DFT results

At the harmonic transition-state theory on r2SCAN+rVV10//rev-vdW-DF2 level, the reaction AlH(CH3)2* → AlH(CH3)* + CH3* on Al-terminated RuAl(100) precovered with 22.3 Ru per nm² (1.07 nm² cell) (remark: the same calculation in rev-vdW-DF2 missed its lab check on clean surfaces' barriers; the barrier may be far too high, as the path may not begin at the reactant's lowest pose; the program warned about an electronic state; the layer is metastable; may be too fast, as any rise to the separated fragments isn't counted; further bonds break past the saddle) shows a log10 of the reaction probability per collision from the gas (300 °C) of 0.0.
According to LAK on r2SCAN geometries, an O atom (bonded to 3 In and 1 Ga at 1.83 to 2.61 Å) in amorphous In-Ga-Zn-O (In:Ga:Zn = 2:2:1) (pristine, quenched model 4) (remark: such values missed their lab check; a learned potential made the glass; the sign means little, as η is near 1) has a quadrupole coupling C_Q of ¹⁷O of 2.55 MHz.
According to transition-state theory on r2SCAN+rVV10, the reaction O-H* + SiMe3(NHSiMe3) → O-SiMe3* + SiMe3(NH2) (SiMe3(NHSiMe3) = hexamethyldisilazane) on SiOCH, modeled as methylated amorphous SiO2 with 2.8 Si-CH3 and 1.4 OH per nm² (supercell area 1.45 nm², p_gas = 10 Pa) (remark: this method missed its lab check on sticking probabilities; one patch of a glass that a learned potential made; the slab may have a lower form) has a log10 of the net rate per site in s⁻¹, ignoring competing reactions (150 °C) of -2.6, a log10 of the net rate per site in s⁻¹, ignoring competing reactions (250 °C) of -2.8, a log10 of the net rate per site in s⁻¹, ignoring competing reactions (350 °C) of -2.8 and a log10 of the net rate per site in s⁻¹, ignoring competing reactions (450 °C) of -2.9.
At the rev-vdW-DF2 level, the reaction Ru(C6H6)(chd)* + O* → Ru(cyclo[CH2CHCHCHCHCH])(C6H6)* + OH* on Ru(0001) precovered with 7.5 O per nm² (1.59 nm² cell, chd: 1,3-cyclohexadiene) (remark: this method missed its lab check on clean surfaces' barriers; the clean surface's cell may differ in width) shows an energy of the transition state less that on the clean surface, both relative to the gas of 0.46 eV.
According to PBEsol + Landauer transport, P at the Σ11 (113)[1-10] symmetric tilt grain boundary in fcc Cu (substituting for Cu, 3.14 solute atoms per nm²) (remark: the same calculation in r2SCAN missed its lab check on pure metals' clean boundaries; may not be converged) has a specific resistance added to the clean boundary's of 0.255 fΩ m², a specific resistance of 0.320 fΩ m², a mean electron reflection probability of 26.7 % and a Landauer conductance per area of 0.8329 ×10¹⁵ S/m².
At the one-shot HSE06 on r2SCAN+rVV10 orbitals and geometries level, an isolated slab with 8 metal-atom layers built from bulk ferroelectric Pca21 ZrO2 in the (001) orientation (c as the polar axis, 1×2 slab, 1 O²⁻ removed from the negative side and placed on the positive side in each 53 Å² cell) (remark: not checked against measurements; the k-mesh can miss a band edge) shows an electron affinity (from the bulk band edge, polarization's positive face) of 2.86 eV and an electron affinity (from the bulk band edge, polarization's negative face) of 3.00 eV.
At the optB88-vdW//rev-vdW-DF2 level, CC(CF3)O(a) → CF3CO(a) + C(a) on the iridium (111) surface (remark: the same calculation in rev-vdW-DF2 missed its lab check) shows an activation barrier from the adsorbed reactant of 0.65 eV.
At the DFT (r2SCAN) level, an O atom (bonded to 2 In, 1 Ga and 2 Zn; 3.01 Å from the defect) at an O vacancy (charge 0; the missing O was bonded to 1 In, 1 Ga and 2 Zn; nearest metals In at 1.7 Å, Zn at 1.9 Å, Zn at 2.1 Å, Ga at 2.6 Å and In at 3.3 Å) in amorphous-phase InGaZnO4 (remark: such values missed their lab check; a learned potential made the glass) shows a quadrupole coupling C_Q of ¹⁷O of 1.29 MHz and a field-gradient asymmetry η of 0.55.
According to r2SCAN + Kubo-Greenwood on PBEsol geometries, randomly distributed Al vacancies in Al3Os2 (space group #139) (10% of Al sites, equivalent to 6.0 per 100 total lattice sites, no thermal vibrations, isotropic average) (remark: not checked against measurements; spin-orbit coupling, which is left out, would probably raise it) has a residual resistivity of 119 μΩ cm and a residual resistivity per defect concentration of 20 μΩ cm per % of sites.
According to RPBE//rev-vdW-DF2, Al(CH3)2Cp adsorbed on Al/Sc-terminated Al3Sc(111) (remark: the same calculation in rev-vdW-DF2 missed its lab check) has a formation energy (against Al(CH3)2Cp(g)) of 0.02 eV and a formation energy (against Al(s), CH4(g) and H2(g)) of 7.83 eV.
At the PW6B95-D3(BJ)//ωB97X-D3(BJ) (ωB97X-V for some structures) level, the gas-phase reaction MoOF4 + cyclo[NHSiH2NHSiH2] → MoO(cyclo[NSiH2NHSiH2])F3 + HF (second reactant: a molecular model of a silazane ring of two Si; surface modeled: silicon nitride) (remark: not checked against measurements; a structure keeps a stray imaginary mode) shows an activation enthalpy at 298 K (from separated reactants, singlet path) of 17.7 kJ/mol.
At the PBE0-D3(BJ)//ωB97X-D3(BJ) level, gaseous Ca(allyl)2 (name: bis(allyl)calcium) (remark: not checked against measurements) shows a vertical ionization energy of 7.00 eV, an adiabatic ionization energy of 6.70 eV, an adiabatic electron affinity of 0.36 eV and an anion vertical detachment energy of 0.64 eV.